Simulation summary

- monoclinic HfO2 (P21/c), F on O's site next to a vacancy of O, on the O site with 4 Hf neighbours at a mean 2.20 Å and the O site with 3 Hf neighbours at a mean 2.08 Å, net spin 0 μB at charge +1 and 1 μB at charge 0: DD-r2SCAN mass-weighted atomic displacement between the relaxed +1 and 0 charge states 2.48 amu^½ Å, maximum displacement of any atom between the q = +1 and q = 0 geometries 0.13 Å
- monoclinic zirconium oxide (P2₁/c, no. 14), point defect Co_Zr, spin-polarized, total moment 4 μB at charge state +1 and 5 μB at charge state 0: r²SCAN (remark: the same atoms are lower as another defect; the spin is unsure) mass-weighted atomic displacement between the relaxed +1 and 0 charge states 3.44 amu^½ Å, maximum displacement of any atom between the q = +1 and q = 0 geometries 0.36 Å
- 4H-carborundum (P6₃mc, no. 186), (V_C–Mg_Si) defect complex, at the h site of C and the k site of Si, spin moment 0 μB in charge state 0 and 1 μB in charge state -1: HSE mass-weighted atomic displacement between the relaxed 0 and -1 charge states 1.39 amu^½ Å, maximum displacement of any atom between the q = 0 and q = -1 geometries 0.14 Å
- indium gallium zinc oxide (InGaZnO₄) (P2/m, no. 10), point defect Ir_Ga, cation-ordered cell, M = 1 μB at charge +3, M = 0 μB at charge +2: HISS mass-weighted atomic displacement between the relaxed +3 and +2 charge states 2.19 amu^½ Å, maximum displacement of any atom between the q = +3 and q = +2 geometries 0.11 Å
- zincite (zinc(II) oxide), point defect Nᵢ, spin-polarized, total moment 0 μB at charge state +3 and 1 μB at charge state +2: HISS (remark: the same atoms are lower as another defect; one charge is never the lowest (negative U)) mass-weighted atomic displacement between the relaxed +3 and +2 charge states 4.70 amu^½ Å, maximum displacement of any atom between the q = +3 and q = +2 geometries 0.32 Å
- extra H atom at an interstitial site near the amorphous Al₂O₃/amorphous In₃GaZn₂O₈ interface, depth of 2.3 Å in amorphous Al₂O₃ from interface 1, 1 O neighbor(s) in charge state +1, 1 Ga and 1 In neighbor(s) in charge state -1: HSE (remark: one site in one model; one charge is only metastable; its depth differs with its charge; this method missed its lab check; includes rebonding) ΔQ between the relaxed geometries of charge states +1 and -1 20.5 amu^½ Å
- magnesia (MgO) (Fm3̄m, no. 225), point defect S_O, spin-polarized, total moment 1 μB at charge state +1 and 0 μB at charge state 0: HISS mass-weighted atomic displacement between the relaxed +1 and 0 charge states 1.32 amu^½ Å, maximum displacement of any atom between the q = +1 and q = 0 geometries 0.13 Å
- diamond cubic elemental silicon, point defect Bᵢ, spin-polarized, total moment 1 μB at charge state 0 and 0 μB at charge state -1: r²SCAN (remark: one charge is never the lowest (negative U)) mass-weighted atomic displacement between the relaxed 0 and -1 charge states 2.00 amu^½ Å, maximum displacement of any atom between the q = 0 and q = -1 geometries 0.24 Å